DFT results

G0W0 with spin-orbit coupling predicts that RaSi2O5 (C2/c, monoclinic) has a calculated band gap of 7.63 eV.

DFT-r2SCAN gives Ni7Ga (Fm-3m, cubic) a calculated band gap of 0.00 eV.

DFT-HSE06 predicts that Ag2InBSe4 (I-4, tetragonal) has a calculated band gap of 1.56 eV.

DFT-HSE06 predicts that Ca3Se2S (Cc, monoclinic) has a calculated band gap of 4.13 eV.

DFT-HSE06 gives Ba3Mn2O8 (R-3m) a calculated band gap of 3.64 eV.

DFT-HSE06 predicts that Sr3In2P4 (Pnnm, orthorhombic) has a calculated band gap of 1.31 eV.

DFT-r2SCAN predicts that Sc5MgIn2 (P4/mmm) has a calculated band gap of 0.00 eV.

evGW0 gives BeCdGe2As4 (I-4, tetragonal) a calculated band gap of 1.21 eV.

r2SCAN+rVV10 gives HgZnPb2Sb4 (I-4, tetragonal) a calculated band gap of 0.00 eV.

DFT-HSE06 predicts that Hg3TeS2 (Cc) (remark: without spin-orbit coupling) has a calculated band gap of 0.12 eV.

r2SCANh gives CuGePS (R3m, rhombohedral) a calculated band gap of 0.60 eV.

DFT-HSE06 predicts that CaZnO2 (Pmc21, orthorhombic) has a calculated band gap of 3.57 eV.

DD-r2SCANH with spin-orbit coupling gives MgZn7Se8 (F-43m, cubic) a calculated band gap of 2.81 eV.

DFT-HSE06 predicts that Li2CaSiO4 (I-42m, tetragonal) has a calculated band gap of 7.30 eV.

DFT-HSE06 predicts that wurtzite-stannite Cu2ZnGeS4 (Pmn21, orthorhombic) has a calculated band gap of 1.78 eV. Experimentally, Cu2ZnGeS4 (Pmn21) has a band gap of 2.1 eV (orthorhombic).

DFT-r2SCAN gives BaLaGaO4 (P212121) a calculated band gap of 4.73 eV.